Formula & Symmetry & Functional & Result & experiment \\
\hline
Zn$_2$OTe & Cm & r2SCAN+rVV10 & magnetic moment 0.00 μB/atom & - \\
NaGaCr$_2$O$_4$ & I$\bar{4}$2m & r2SCAN+U & magnetic moment 0.00 μB/atom & - \\
CaTi2Te5 & P-1 & r2SCAN & volume 29.7 Å³/atom & - \\
Te$_2$Br & C2/m & r2SCAN+rVV10 & magnetic moment 0.00 μB/atom & - \\
ZnSn2Sb2 & C2 & r2SCAN+rVV10 & magnetic moment 0.00 μB/atom & - \\
MoSe$_3$ & P$\bar{6}$2m & r2SCAN+rVV10 & density 5.42 g/cm³; energy above competing phases 268 meV/atom; cohesive energy 3.82 eV/atom; states at Fermi level 0.36 per eV per atom & - \\
Ca$_3$NbO$_5$ & P2$_1$/c & PET-MAD, harmonic, on a structure that the potential relaxed and DFT didn't & lowest optical phonon at Γ (negative if imaginary) by a learned potential 48 cm⁻¹; highest phonon at Γ without the LO shift by a learned potential 676 cm⁻¹; lowest phonon among the waves that double the cell (negative if imaginary) by a learned potential 32 cm⁻¹; most imaginary phonon (negative, or 0 if there is none) by a learned potential 0 cm⁻¹; top of the phonon spectrum by a learned potential 676 cm⁻¹; mean phonon frequency by a learned potential 320 cm⁻¹ & - \\
Mg$_2$NbN$_3$ & Ama2 & r2SCAN & calculated least direct gap 1.74 eV & - \\
Mg$_3$NbO$_5$ & P321 & r2SCAN & formation energy -2.86 eV/atom & - \\
Mn$_2$Ti$_6$N$_9$ & P$\bar{3}$1m & r2SCAN & calculated band gap 0.00 eV & - \\
Y$_2$IrSe$_5$ & C2/m & r2SCAN+rVV10 & calculated band gap 0.64 eV & - \\
oldhamite (CaS) & - & r2SCAN & bulk modulus 61 GPa & bulk modulus = 64 GPa \\